Ag$_{3}$Mn$_{3}$VS$_{8}$ (silver manganese vanadium sulfide) (space group R-3m); DFT-r2SCAN; ΔH$_{f}$ -0.7 eV atom⁻¹
Ti7Ni (space group Im-3m); BEEF-vdW; ΔH$_{f}$ 0.0 eV atom⁻¹